DFT results

compound & symmetry & case & functional & remark & result \\
\hline
first transition state of Sn-O bond breaking in the aqueous etching of SnO2 by H3PO4 (modeled with the Sn(OH)3-OSn(OH)3 cluster) & - & 3 further explicit waters, etchant at 1 mol/L, a path on which the metal first binds the new group; at this point: Sn-O forms and H transfer & B3LYP-D4/C-PCM & the vibrations don't confirm a saddle & unsigned wavenumber of the imaginary mode 30 cm^-1; entering group–reaction centre–leaving group angle 73 ° \\
reaction O2* → 2 O* on Ru(10-15) precovered with 0.6 cymene per nm² & - & 1.69 nm² cell, cymene: p-cymene & RPBE//rev-vdW-DF2 & the search may have missed a lower arrangement of the layer; any barrier to entering the layer is left out & apparent activation barrier, referenced to the gas-phase reactant -2.07 eV \\
a-InGaO (In:Ga = 1:1) & - & 36 In atoms, pristine, quenched model 8 & r²SCAN & not checked against measurements; a learned potential made the glass & rms deviation of per-atom initial-state In 1s shifts from their mean 0.26 eV; lowest initial-state In 1s BE shift relative to the site average -0.53 eV; highest In 1s binding energy shift from the atoms' average in the initial-state approximation 0.40 eV \\
m-hafnium(IV) oxide & - & (La_Hf–Cu_i) defect complex, overall spin moment 0 μB when the defect charge is +2, 1 μB when it is +1, metastable arrangement when it is +1 & DD-r2SCAN & the host also self-traps holes; such values missed their lab check & vertical transition energy for radiative hole capture, initial charge state +1 0.23 eV; vertical optical ionization energy, hole to the valence band, initial charge state +2 2.44 eV \\
isolated Sn adatom at a close-packed step edge of Mo(110) & - & - & transition-state theory on RPBE with r2SCAN+rVV10's prefactor & the same calculation in r2SCAN+rVV10 missed its lab check on barriers & hopping rate per path along the step edge, at its foot, at 25 °C 4e+06 s⁻¹; hopping rate per path along the step edge, at its foot, at 100 °C 5.5e+07 s⁻¹; hopping rate per path along the step edge, at its foot, at 250 °C 1.1e+09 s⁻¹; hopping rate per path along the step edge, at its foot, at 400 °C 5.8e+09 s⁻¹ \\
polar orthorhombic (Pca21) ZrO2 with Ba on 3.12% of the cation sites and Ta on 6.25% of the cation sites & - & stress-free, one quasi-random Zr29Ta2BaO64 cell, uniform polarization reversal with oxygen crossing the cation planes, through Pbcm & PBEsol & not checked against measurements & activation barrier for ferroelectric switching 119.1 meV per formula unit; ΔE(reversed − initial), same dopant site occupancy 0.3 meV per formula unit; half of the polarisation reversal 2P_s along the c-axis 66.0 μC cm⁻² \\
unmodified RuO2 (110) surface & - & ordered monolayer of the thiol C18H38S (R-SH → RS* + H*, R = octadecyl, H* on a surface anion), 2-molecule cell, 5.1 molecules/nm² & optB88-vdW on rev-vdW-DF2 geometries & this kind of calculation missed its lab check; r2SCAN+rVV10's magnetism here may be an artefact; such changes were mostly too negative; noisy by about 0.05 eV; without spin, though the layer may be magnetic & work function difference (coated minus uncoated) -2.07 eV \\
wurtzite gallium mononitride & - & (O_N–H_i) defect complex, overall spin moment 1 μB when the defect charge is +1, 0 μB when it is 0, metastable arrangement when it is 0 & HISS & one charge is never the lowest (negative U); the pair isn't bound at some charges; such values missed their lab check & vertical photoionization energy for electron emission from charge state 0 1.70 eV; vertical transition energy for radiative hole capture, initial charge state 0 2.36 eV \\
TiN(111) with a complete NH monolayer at the would-be N positions & - & C atom (bonded to H, O and 2 C) of intact adsorbed AlMe2(OiPr), adsorbed at a surface density of 1.08 × 10¹⁴ per cm² & PBEsol ΔSCF on r2SCAN+rVV10 geometries & not checked against measurements; an idealized termination; the hole is probably overscreened in this small cell & core-level C 1s binding-energy shift (relative to C bonded to H, O and 2 C in gaseous AlMe2(OiPr), after adding the adsorbate-free surface's work function) -2.28 eV \\
reaction of HCl with the hafnium silicate model compound Hf(OH)3-OSi(OH)3 to break the Hf–O bond under aqueous conditions & - & extra explicit H2O: 3, etchant: 1 mol/L, preassociated, pathway: metal binds incoming ligand first & r2SCAN-D4/SMD//B3LYP-D4 & this method missed its lab check; includes the metal's uptake of water; the metal may hold too few waters; forms with a further bridge, which can be much lower, were left out & Gibbs energy of activation Δ‡G for TS1 measured from the isolated reactants (formation of the Hf-Cl bond, 25 °C) -43.2 kJ/mol \\
hexagonal carborundum & P63mc & Al on the Si sublattice at the C-terminated core of the Frank partial dislocation of vacancy character, 4H polytype, b = 1/4[0001], line direction ⟨11-20⟩, fault plane (0001), lowest-energy core found, one defect every 12.3 Å along the line & HSE06 on r2SCAN geometries & the same calculation in r2SCAN missed its lab check in Si & segregation energy to the dislocation with E_F at VBM + 0.74 eV, sign chosen so that positive means attraction 1.59 eV; segregation energy to the dislocation with E_F at VBM + 2.27 eV, sign chosen so that positive means attraction 0.84 eV \\
InN (P63mc) with Te on 2.78% of the N sites (8.9×10²⁰ cm⁻³) & - & periodic array of neutral dopants, at the undoped r2SCAN lattice, no spin-orbit coupling & r²SCAN & not checked against measurements & doping-induced valence band edge shift (aligned at the host cores) 0.016 eV; spectral weight P_Km(k) of the valence band edge state 90 %; VBM weight on Te 6.7 % \\